Simulation summary

crystal  space group  system  functional  remark  result
tetragonal BaSrCa₂P₂O  I4mm  +1% uniaxial deformation along [001], cell otherwise fixed  TM  -  strain energy 0.621 meV per atom; σ_uniaxial (tensile > 0) 0.985 GPa
monoclinic AlInNb₂O₈  P2  -  r2SCAN+D3(BJ)-ATM  -  maximum zone-centre vibrational frequency of the computational cell 827.1 1/cm
rhombohedral CdBi₄Sb₄Se  R3m  -  SevenNet-l3i5 (machine-learned potential)  -  E_f -0.05 eV/atom
trigonal Cd₂HgZn₃Se₆  P3m1  -  DFT (PBEsol)  doubtful: the gap is so narrow that the bands may be inverted  electron effective mass 0.04 m_0